Simulation summary

Formula	Space group	Case	expt.	Functional	Remark	Result
Al4Ga4P5As3	Cm	-	-	GGA-PBE	-	formation energy -0.48 eV per atom
TiO2	P3221	-0.8% biaxial strain in the (0001) plane	unstrained TiO2 (rutile, P42/mnm): highest zone-centre phonon 826 cm⁻¹ (Raman-active B2g mode)	GFN1-xTB (tight binding)	without LO-TO splitting	highest zone-center phonon 847 cm⁻¹